| formula | symmetry | functional | average volume per atom [Å³ per atom] |
|---|---|---|---|
| Dy5 S4 | R3̄m, rhombohedral | DFT (r2SCAN) | 23 |
| Gd3AlO6 | Cmc21 | DFT (r2SCAN) | 14 |
| Ba2 Cu5 Si4 | C2/m, monoclinic | DFT (r2SCAN) | 20 |
| N4 Sc3 Zr1 | Cmmm, orthorhombic | DFT (r2SCAN) | 12 |